Computed values

rev-vdW-DF2 predicts that Al(N(CH₃)₂)Cl* and Cl* formation from Al(N(CH₃)₂)Cl₂* on the Al₃Sc(111) surface terminated by aluminum and scandium has an Al-Cl bond length in the transition state (breaking bond) of 2.74 Å, an absolute value of the transition-state imaginary frequency, frozen slab of 60 cm^-1, a net QTAIM charge on the adsorbate in the transition state of -0.96 e and a ZPE(TS) − ZPE(reactant state) of -0.04 eV.